Computed values

1. 4H-SiC:Sb (P63mc, [Sb] = 1.0×10²¹ cm⁻³, 2.08% of Si sites), ordered array of neutral impurities on hexagonal (h) sites, 4 nearest-neighbor C, pure host's r2SCAN lattice, local symmetry 3m, spin-orbit coupling neglected: LAK on r2SCAN geometries (remark: not checked against measurements; another form is close in energy, and other methods may prefer it) Fermi level referenced to the CBM in the charged, jellium-compensated undoped cell with as many conduction electrons 0.326 eV
2. F-substituted In2O3 (Ia-3, 4.17% of the O sublattice, dopant concentration 1.9×10²¹ cm⁻³), periodic dopants in the neutral charge state, lattice vectors of the r2SCAN-relaxed undoped host, spin-orbit effects omitted: TASK on r2SCAN geometries (remark: not checked against measurements) Fermi level referenced to the CBM in the charged, jellium-compensated undoped cell with as many conduction electrons 1.611 eV
3. β-Ga2O3:Ta (C2/m, [Ta] = 9.5×10²⁰ cm⁻³, on 2.5% of Ga sites), periodic neutral impurity centers, 6 O in the first coordination shell, pristine r2SCAN lattice vectors, non-SOC calculation: TASK on r2SCAN geometries (remark: not checked against measurements) Fermi level referenced to the CBM in the charged, jellium-compensated undoped cell with as many conduction electrons 0.976 eV
4. Si3Ge (P-4m2) with As on 0.694% of the Si sites (2.5×10²⁰ cm⁻³), ordered alloy, periodic array of neutral dopants, site beside 2 Si and 2 Ge, at the undoped r2SCAN lattice, site symmetry mm2, no spin-orbit coupling: DFT-r2SCAN (remark: not checked against measurements; another form is close in energy, and other methods may prefer it) height of the Fermi level above the conduction band bottom for rigid-band doping of the pure crystal to the same free-electron density 0.253 eV, D(EF) for rigid bands of the pure host at matched electron density 2.5e+21 per eV per cm³
5. 3C-SiC (F-43m) with As on 0.926% of the Si sites (4.5×10²⁰ cm⁻³), periodic array of neutral dopants, at the undoped r2SCAN lattice, no spin-orbit coupling: LAK on r2SCAN geometries (remark: not checked against measurements) height of the Fermi level above the conduction band bottom for rigid-band doping of the pure crystal to the same free-electron density 0.295 eV, D(EF) for rigid bands of the pure host at matched electron density 2.4e+21 per eV per cm³
6. rhombohedral InGaZnO4 (R3m) with Ge substituting for 11.1% of the In (1.4×10²¹ dopants per cm³), crystalline, separate Ga and Zn layers, periodic dopants (q = 0), undoped r2SCAN cell, w/o SOC: LAK on r2SCAN geometries (remark: not checked against measurements) height of the Fermi level above the conduction band bottom for rigid-band doping of the pure crystal to the same free-electron density 1.309 eV, D(EF) for rigid bands of the pure host at matched electron density 2.1e+21 per eV per cm³
7. heavily arsenic-doped 4H-SiC (P6_3mc) with 1.56% carbon-site substitution (7.6×10²⁰ cm⁻³), ordered array of neutral impurities on hexagonal (h) sites, 4 nearest-neighbor Si, pure host's r2SCAN lattice, local symmetry 3m, spin-orbit coupling neglected: LAK on r2SCAN geometries (remark: not checked against measurements; another form is close in energy, and other methods may prefer it) Fermi level referenced to the CBM in the charged, jellium-compensated undoped cell with as many conduction electrons 0.285 eV
8. 4H-SiC:Sb (P63mc, [Sb] = 3.0×10²¹ cm⁻³, 6.25% of Si sites), r2SCAN cell dimensions of the dopant-free crystal, periodic neutral dopants, k site 4-fold coordinated by C, local point group 3m, spin-orbit effects excluded: TASK on r2SCAN geometries (remark: not checked against measurements; another form is close in energy, and other methods may prefer it; the Fermi level is uncertain) height of the Fermi level above the conduction band bottom 0.576 eV
9. β-Ga2O3 (C2/m) with 4.17% Ge occupancy of the Ga sublattice (N_Ge = 1.6×10²¹ cm⁻³), periodic supercell, dopant charge state q = 0, site next to 4 O, undoped r2SCAN cell parameters, site point group m, SOC not included: TASK on r2SCAN geometries (remark: not checked against measurements; another form is close in energy, and other methods may prefer it) height of the Fermi level above the conduction band bottom for rigid-band doping of the pure crystal to the same free-electron density 1.279 eV, D(EF) for rigid bands of the pure host at matched electron density 2.4e+21 per eV per cm³
10. hexagonal GaN (P63mc) with O substituting for 2.78% of the N atoms (1.2×10²¹ cm⁻³), periodic dopants in the neutral charge state, lattice vectors of the r2SCAN-relaxed undoped host, spin-orbit effects omitted: HSE06 on r2SCAN geometries (remark: not checked against measurements) height of the Fermi level above the conduction band bottom 1.312 eV
11. rhombohedral InGaZnO4 (R3m) with F substituting for 2.78% of the O (1.4×10²¹ dopants per cm³), crystal with Ga and Zn in separate layers, periodic array of neutral dopants, site beside 1 Ga and 3 Zn, at the undoped r2SCAN lattice, site symmetry m, no spin-orbit coupling: DFT-r2SCAN (remark: not checked against measurements; another form is close in energy, and other methods may prefer it) Fermi level referenced to the CBM in the charged, jellium-compensated undoped cell with as many conduction electrons 1.344 eV
12. InGaZnO4 (R3m) doped with silicon to 7.7×10²⁰ atoms/cm³ (6.25% of the gallium sites), crystalline, separate Ga and Zn layers, periodic dopants (q = 0), undoped r2SCAN cell, w/o SOC: TASK on r2SCAN geometries (remark: not checked against measurements) height of the Fermi level above the conduction band bottom 0.921 eV